First-principles data

PBEsol predicts that wurtzite-type GaN with magnesium substituted on 25% and silicon on 25% of the cation sites (zero pressure, one Ga24Mg12Si12N48 SQS, single-domain state) (remark: not checked against measurements) has an elastic stiffness C11 of 313 GPa, an elastic stiffness C12 of 121 GPa, an elastic stiffness C13 of 96 GPa, an elastic stiffness C33 of 326 GPa and an elastic stiffness C44 of 89 GPa. harmonic transition-state theory on rev-vdW-DF2 gives the surface reaction Al(CH3CH(CH2)CH3)2(Me-amd)(ads) → Al(CH3CH(CH2)CH3)2(ads) + Me-amd(ads) on CoAl(110) with Al/Co termination (Me-amd: N,N'-dimethylacetamidinate) (remark: this method missed its lab check on barriers) a log10 of the site-normalized backward rate constant in s⁻¹ at unit coverages, 300 °C of 7.2 and a log10 of the fraction of gas-phase collisions with the surface that lead to reaction at 300 °C of 0.0.